Computed values

At the PW91 level, CuZn (R-3m) (biaxial ε∥ = +1.5%, (0001) plane) shows a density of states within about 0.2 eV of the Fermi level of 0.272 states/eV per atom. According to optB88-vdW, SrPd2As2 (P4/nmm) has a density of states within about 0.2 eV of the Fermi level of 0.523 states/eV per atom. At the DFT (r2SCAN) level, NiAs-type platinum monobismuthide (P6_3/mmc) shows a density of states within about 0.2 eV of the Fermi level of 0.437 states/eV per atom and a mean Fermi velocity of 9.376 10⁵ m/s. At the DFT (LDA) level, MoReS3Te (P3m1) (ε_biax = -1.5% in the (0001) plane, all other strains zero) shows a density of states within about 0.2 eV of the Fermi level of 0.297 states/eV per atom.